First-principles data

Calculations on the (001) surface of rock-salt SnP [Fm-3m] (16.8 Å film) with SevenNet-0 (machine-learned potential) yield a surface energy of 0.28 J/m2.